DFT results

InN in P63/mmc by LAK → energy relative to the wurtzite structure 412.0 meV/atom